| Crystal | Case | Functional | Remark | Fermi-contact hyperfine coupling a for silicon-29 [MHz] | Anisotropic ²⁹Si hyperfine constant b (A∥ = a + 2b) [MHz] |
|---|---|---|---|---|---|
| Si (elemental silicon) | niobium interstitial (Nbᵢ), charge +1, spin 1, about C3v symmetry, nucleus: Si with 4 Si at 2.33 to 2.36 Å, 4.82 Å from the atom with the most spin, mean of 3 alike | PBEsol on HSE06 geometries | sensitive to the k-mesh; the isotropic part lacks core polarization | -8.86 | -1.46 |